Calculated properties

Within r2SCAN+D3(BJ), C₁₆H₁₀ZnN₄S₄ [C2, No. 5] (+2% biaxial strain in (010), no Poisson relaxation) is found to have a hole effective mass mh* harmonically averaged over directions of 4.383 m_0, a total energy per atom referenced to zero strain of 0.669 meV per atom and an average in-plane normal stress (+ tensile, − compressive) of 0.443 GPa.